DFT results

Within HSE, Ta5Ti3 (space group Im-3m) is found to have an enthalpy of formation of 0.13 eV per atom.
Hf3Fe2Cu (space group P4/mmm) was studied in MS-PBEl (remark: doubtful: it includes the strain energy of another functional's geometry), where its enthalpy of formation equals -0.29 eV per atom.
Within MACE-MPA-0 (machine-learned potential), Sn2CuNi8Co (space group P3m1, #156) is found to have a wavenumber of the lowest-lying optical phonon at the Brillouin zone centre (negative if imaginary) of 49.09 1/cm.
Na3SeO4F (space group I4/mcm, #140) was studied in HSE, where its calculated smallest valence-to-conduction band gap at the same k-point equals 5.803 eV.
Within GGA-PBEsol, AlNaS2 (space group I-42d, #122) is found to have a calculated band gap of 3.51 eV.
Within GGA-PBEsol, GaCaAsO (space group P6_3mc, #186) (applied [0001]–[1-100] shear of +2.25%) (remark: doubtful) is found to have an effective mass of electrons of 0.13 m_0.
Within GGA-PBEsol, Sc3InAlN5 (space group R3m) (+0.75% biaxial strain in the (10-10) plane) is found to have a volume per atom of 11.0 Å3/atom.
Ga2Rh3Mn (space group P-3m1, #164) (↑↑↓↓ spin order) was studied in r²SCAN, where its magnetization M equals 0.00 μ_B/atom.
Within LDA, VIr4Pd3 (space group I4/mmm) (remark: doubtful: it includes the strain energy of another functional's geometry) is found to have an enthalpy of formation of -0.09 eV per atom.
IrMnSc (space group Imma, #74) was studied in PET-OMat-S (machine-learned potential) (remark: doubtful: it relaxed to a cell whose proportions differ from the given one's by over 8%), where its volume per atom equals 15.9 Å3/atom.
Within LDA, VNbTi2Si4 (space group Pmmm, #47) is found to have a density of states within about 0.2 eV of the Fermi energy of 0.576 states/eV per atom.
Al2NiCuCo4 (space group Cmmm, #65) was studied in PBEsol+DMFT, where its calculated band gap equals 0.00 eV.